PBEsol run on MoRu (space group P-3m1) finished: average DOS within approximately ±0.2 eV of the Fermi level = 1.024 states/eV per atom
LDA run on Fe2Pt2PdNi (space group Cm), +1.2% uniaxial strain along [100] finished: average DOS within approximately ±0.2 eV of the Fermi level = 0.970 states/eV per atom, spin polarization near the Fermi level = -41.99 %, maximum spin magnetic moment on a single atom = 2.782 Bohr magnetons, E(ε) − E(0) = 1.307 meV atom⁻¹, uniaxial stress (+ tensile, − compressive) = 2.818 GPa